{"compound": "hydroxylated monoclinic HfO2(-111), with 2.3 terminal OH and 2.3 bridging OH per nm²", "system": "N atom (bonded to 3 C; one of 2 alike) of intact adsorbed 1,3-dimethylimidazol-2-ylidene, coverage 0.76 per nm²", "method": "r2SCAN+rVV10", "distance from N to its nearest bonded C neighbour [Å]": 1.37, "maximum bond distance r_max(N–C) [Å]": 1.46, "z coordinate relative to the highest non-hydrogen atom of the slab without adsorbate [Å]": 1.6}